Within r2SCAN+rVV10, monoclinic indium monoselenide [C2/m] (under biaxial strain of +1.2% in the (001) plane) is found to have a mean atomic volume of 26.7 Å³/atom. tetragonal Sr₂TiBiO₆ [P4/mmm] was studied in GGA-PBE, where its mean atomic volume equals 14.6 Å³/atom.